DFT results

Task: estimate the r2SCAN + T-matrix result for P on O's site in alpha-Ga2O3 (space group R-3c) (charge +5, P relaxed off the site, like an interstitial beside a vacancy) (remark: not checked against measurements; the defect's scattering is probably a little low; a charged defect's resonance can depend on the cell's size).
Answer: lowest phonon scattering resonance frequency (sharp or broad) from phase-shift analysis 2.6 THz

Q: What does HSE06 (partly with r2SCAN force constants) + T-matrix give for Crᵢ in wurtzite aluminium nitride (space group P6₃mc, No. 186) (charge +3, 3 unpaired electrons) (remark: not checked against measurements; the defect's scattering is probably a little low; a charged defect's resonance can depend on the cell's size; leaves out scattering by the defect's spin or reorientation)?
A: The lowest phonon scattering resonance frequency (sharp or broad) from phase-shift analysis is 4.5 THz.

Task: estimate the r2SCAN + T-matrix result for Ta_Al in corundum (aluminium oxide) (neutral, 2 unpaired electrons) (remark: not checked against measurements; leaves out scattering by the defect's spin or reorientation).
Answer: lowest phonon scattering resonance frequency (sharp or broad) from phase-shift analysis 3.6 THz

Task: estimate the r2SCAN + T-matrix result for Bᵢ in 4H-carborundum (space group P6₃mc, No. 186) (4H polytype, charge +3) (remark: not checked against measurements; the defect's scattering is probably a little low; a charged defect's resonance can depend on the cell's size).
Answer: lowest phonon scattering resonance frequency (sharp or broad) from phase-shift analysis 10 THz

Q: What does PBEsol (partly with r2SCAN force constants) + T-matrix give for Znᵢ in zinc-blende gallium monoarsenide (space group F-43m, No. 216) (charge +1, 1 unpaired electron) (remark: not checked against measurements; the defect's scattering is probably a little low; a charged defect's resonance can depend on the cell's size; leaves out scattering by the defect's spin or reorientation; from a small supercell, whose images affect the defect strongly)?
A: The lowest phonon scattering resonance frequency (sharp or broad) from phase-shift analysis is 3.6 THz.

Q: What does PBEsol (partly with r2SCAN force constants) + T-matrix give for Ti on C's site in C (space group Fd-3m) (neutral) (remark: not checked against measurements; from a small supercell, whose images affect the defect strongly)?
A: The lowest phonon scattering resonance frequency (sharp or broad) from phase-shift analysis is 7.8 THz.